Simulation summary

Formula; Symmetry; System; Functional; Remark; Result
trigonal V3CN2; P-3m1; neutral vanadium vacancy (Vac_V) (next to 6 N), calculated in a cell of 24 atoms; PBEsol; -; average DOS within approximately ±0.4 eV of the Fermi level 0.646 states/eV per atom
tetragonal CSi3; P-4m2; substitutional Co on the Si site (Co_Si) (next to 4 Si), on 1 of 24 sublattice sites; vdW-DF-cx; -; average DOS within approximately ±0.4 eV of the Fermi level 0.222 states/eV per atom
delta3-MoN; -; substitutional vanadium on the Mo site (site 2 of 2), on 1 of 16 sublattice sites; r2SCAN; -; average DOS within approximately ±0.4 eV of the Fermi level 0.394 states/eV per atom
cubic Si4GeC3; P-43m; substitutional H on the C site (H_C), 16.7% H-doped; r2SCAN; -; average DOS within approximately ±0.4 eV of the Fermi level 0.116 states/eV per atom
rhombohedral SrAg2Ga; R-3m; substitutional Ca on the Sr site (Ca_Sr), 25% Ca-doped; optB88-vdW; -; average DOS within approximately ±0.4 eV of the Fermi level 0.475 states/eV per atom
cubic NaCd3; Fm-3m; -; PBE+D4; -; average DOS within approximately ±0.4 eV of the Fermi level 0.312 states/eV per atom
NbMoAl10; R-3; neutral Mo vacancy, 48-atom cell; PBEsol; -; average DOS within approximately ±0.4 eV of the Fermi level 0.274 states/eV per atom
trigonal TiPtSe4; P-3m1; neutral Ti vacancy (V_Ti), calculated in a cell of 24 atoms; SCAN; -; average DOS within approximately ±0.4 eV of the Fermi level 0.367 states/eV per atom
1T-TiS2; P-3m1; -; r2SCAN+D3(BJ); doubtful: the average over energy may be far from the value at the Fermi level itself, and can even change the other way; average DOS within approximately ±0.4 eV of the Fermi level 0.128 states/eV per atom
orthorhombic Si12C10SnGe; Amm2; -; LDA; -; average DOS within approximately ±0.4 eV of the Fermi level 0.069 states/eV per atom
rhombohedral Nb2CN; R-3m; -; LAK; -; average DOS within approximately ±0.4 eV of the Fermi level 0.294 states/eV per atom
tetragonal MnCoFe5Ni; P4/mmm; -; revPBE; -; "average DOS within approximately ±0.4 eV of the Fermi level 1.122 states/eV per atom; DOS spin polarization near E_F -8.66 %; maximum spin magnetic moment on a single atom 2.626 Bohr magnetons"
perovskite CaNiH3; -; substitutional Pb on the Ca site (Pb_Ca), on 1 of 8 sublattice sites; PBEsol; -; average DOS within approximately ±0.4 eV of the Fermi level 0.177 states/eV per atom
zinc-blende SnGe; -; -; PBEsol; -; "average DOS within approximately ±0.4 eV of the Fermi level 0.068 states/eV per atom; alloy formation energy referenced to the Fd-3m phases of germanium and tin 25.41 meV atom⁻¹"
trigonal In2GaP2Bi; P3m1; substitutional Se on the P site (Se_P) (next to 1 Ga and 3 In), with 25% selenium and -1% equibiaxial strain parallel to (0001) in the ordered crystal's frame; LDA (VWN); -; average DOS within approximately ±0.4 eV of the Fermi level 0.253 states/eV per atom
MoCuAl4; I4/mmm; -; WC; -; average DOS within approximately ±0.4 eV of the Fermi level 0.176 states/eV per atom
cubic CuIn2O4; Fd-3m; neutral In self-interstitial (In_i), calculated in a cell of 28 atoms; LDA; doubtful; "average DOS within approximately ±0.4 eV of the Fermi level 0.215 states/eV per atom; DOS spin polarization near E_F -51.70 %"
monoclinic MgHgB4C4; P2/m; -; PBE; -; average DOS within approximately ±0.4 eV of the Fermi level 0.275 states/eV per atom
monoclinic Hf6Al2CN; C2/m; -; PBE; -; average DOS within approximately ±0.4 eV of the Fermi level 0.527 states/eV per atom
cubic LaAg2; Fd-3m; neutral Ag on the La site (Ag_La), calculated in a cell of 24 atoms; PBE; -; average DOS within approximately ±0.4 eV of the Fermi level 0.819 states/eV per atom
YCl; -; substitutional S on the Cl site (S_Cl) in a sheet, 5.56% S-doped; LDA; doubtful; average DOS within approximately ±0.4 eV of the Fermi level 1.089 states/eV per atom
rhombohedral Zr2Ti2CN3; R3m; neutral Zr on the Ti site (Zr_Ti) (next to 3 C and 3 N), calculated in a cell of 32 atoms; LDA; -; average DOS within approximately ±0.4 eV of the Fermi level 0.336 states/eV per atom
cubic Ni2Si; Fm-3m; neutral Ni vacancy (V_Ni), calculated in a cell of 24 atoms; RPBE; doubtful; average DOS within approximately ±0.4 eV of the Fermi level 0.553 states/eV per atom
trigonal Ga3AlN2P2; P3m1; -; PBEsol; -; average DOS within approximately ±0.4 eV of the Fermi level 0.077 states/eV per atom